According to optB86b-vdW on r2SCAN geometries, vacancy-mediated Pd diffusion in RhAl [Pm3̄m, cubic] (on Rh's site, paired with a vacancy of Rh) (remark: the same calculation in r2SCAN missed its lab check; an upper bound) has a diffusion activation energy at constant vacancy concentration of 3.17 eV.

According to optB86b-vdW on r2SCAN geometries, vacancy-mediated Hf diffusion in ZrB₂ [P6/mmm, hexagonal] (on Zr's site, paired with a vacancy of Zr) (remark: the same calculation in r2SCAN missed its lab check; may not be converged with the cell's size) has a diffusion activation energy at constant vacancy concentration of 6.12 eV.

At the optB86b-vdW on r2SCAN geometries level, vacancy-mediated Mn diffusion in ScAl [Pm3̄m, cubic] (on Sc's site, paired with a vacancy of Sc) (remark: the same calculation in r2SCAN missed its lab check; the whole cell distorts, so it may depend on the cell's size; an upper bound) shows a diffusion activation energy at constant vacancy concentration of 1.47 eV.

At the RPBE on r2SCAN geometries level, vacancy-mediated Nb diffusion in MoP [P6̄m2, hexagonal] (on Mo's site, paired with a vacancy of Mo) (remark: the same calculation in r2SCAN missed its lab check; a structure wasn't relaxed in its final electronic state) shows a diffusion activation energy at constant vacancy concentration of 3.89 eV.